Computed values

With r2SCAN meta-GGA, we obtain for GaTaF6 (Fm-3m, cubic) a distance between the nearest tantalum and fluorine atoms of 1.91 Å and a distance between the nearest gallium and fluorine atoms of 2.62 Å. With r2SCAN meta-GGA, we obtain for Sr3Al2O6 (I4/mmm) a first moment of the normalized strontium partial phonon density of states of 158 cm^-1, a first moment of the normalized aluminum partial phonon density of states of 424 cm^-1 and a first moment of the normalized oxygen partial phonon density of states of 413 cm^-1.